lutetium scandium germanide (Lu3ScGe4) (Cm), (010) in-plane biaxial strain of +2%
functional: HSE12
theoretical band gap: 0.00 eV

infinite-layer LaNiO2, at p = 10 GPa
functional: HSE06
theoretical band gap: 0.00 eV

cobalt rhodium chloride (CoRhCl6) (R-3)
functional: revTPSS
theoretical band gap: 0.00 eV

Ag-Au-Zn compound Ag4Au5Zn (P2/m)
functional: BEEF-vdW
theoretical band gap: 0.00 eV

cubic magnesium germanide, +2% biaxial strain in (111), no Poisson relaxation
functional: MN12-SX
theoretical band gap: 0.66 eV
lab value: unstrained Mg2Ge (Fm-3m): band gap = 0.57 eV (0 K, indirect)

lead sulfide (P6_3mc)
functional: HSE06
theoretical band gap: 0.78 eV
lab value: PbS (phase not stated): band gap = 0.41 eV (bulk crystal)

GeRuSi (Pnma)
functional: r2SCAN
theoretical band gap: 0.00 eV

C2H7N3Se2 (P-1)
functional: HSE06+D3(BJ)
theoretical band gap: 1.92 eV

ordered Cd0.5Zn0.5PbO2 (Imm2)
functional: LDA
theoretical band gap: 1.28 eV

Ti-Co-Ag-In compound Ti4Co2AgIn4 (P2/m)
functional: PBEsol
theoretical band gap: 0.00 eV

B3N (Cmmm)
functional: HSE12s
theoretical band gap: 0.00 eV

AlCl4F4Rb2Sc (I4/mmm)
functional: LDA
theoretical band gap: 4.09 eV

chalcopyrite copper gallium sulfide (I-42d), -3.6% biaxial strain in (110), no Poisson relaxation
functional: B1WC
theoretical band gap: 2.37 eV
lab value: unstrained CuGaS2 (chalcopyrite, I-42d): band gap = 2.43 eV (direct)

ordered HgS0.2Se0.2Te0.6 (R3m), (0001) in-plane biaxial strain of -0.8%
functional: HSE06
theoretical band gap: 0.00 eV

RuAsSe (P21), +1% biaxial strain in the (001) plane
functional: B3LYP
theoretical band gap: 2.15 eV

lithium chromium bromide (Li2CrBr4) (C2/m), +1.6% biaxial strain in (010), no Poisson relaxation
functional: vdW-DF-C09
theoretical band gap: 0.42 eV